formula  case  functional  remark  stable charge with the Fermi level at the VBM of amorphous Al2O3 [e]  stable charge with the Fermi level at the CBM of amorphous Al2O3 [e]
defect complex of an oxygen vacancy and an added sulfur atom near the a-Al₂O₃/a-SiO₂ heterointerface  distance from interface 1 into the amorphous Al₂O₃: 0.6 Å  TASK  one site in one model; shallow levels aren't counted; includes a wider rearrangement of the stack; its depth differs with its charge  2  0.00